Formula, Symmetry, Case, Method, Remark, Bader charge of the Ca atom in charge state -3 [e]
2H-MoSe2, P63/mmc, Ca on Mo's site, r2SCAN+rVV10, this charge state isn't settled, 1.27